Q: What does rev-vdW-DF2 with spin-orbit coupling give for a 3-layer stack of WSe2 in AbA CaC AbA stacking (sites lettered from the bottom, anions in capitals, doped by two symmetric gates, carriers at 300 K, atoms held fixed) (remark: not checked against measurements)?
A: The proportion of carriers residing in layer 1 from the bottom for a total sheet electron density of 1×10¹³ cm⁻² is 0.24, the proportion of carriers residing in layer 2 from the bottom for a total sheet electron density of 1×10¹³ cm⁻² is 0.52, the proportion of carriers residing in layer 3 from the bottom for a total sheet electron density of 1×10¹³ cm⁻² is 0.24, the proportion of carriers residing in layer 1 from the bottom for a total sheet electron density of 3×10¹³ cm⁻² is 0.27, the proportion of carriers residing in layer 2 from the bottom for a total sheet electron density of 3×10¹³ cm⁻² is 0.46 and the proportion of carriers residing in layer 3 from the bottom for a total sheet electron density of 3×10¹³ cm⁻² is 0.27.